Simulation summary

[RPA@r2SCAN] NaLi₂TeF in P4/mmm, No. 123 (remark: doubtful: it includes the strain energy of another functional's geometry): mixing energy relative to Na₃TeF and Li₃TeF in the Pm3̄m structure = 50.02 meV atom⁻¹